How well do first-principles methods describe AmBr3 (Cmcm)?

### Density
| source | value | notes |
|---|---|---|
| lab | 6.85 g/cm³ | orthorhombic, 298 K |
| lab | 6.83 g/cm³ | PuBr3 type |
| r²SCAN+rVV10 | 6.8 g/cm³ | calculated |